(001)-oriented SnZrO4 surface in I4_1/amd, thickness t = 3.4 Å
functional: LAK
IP: 6.6 eV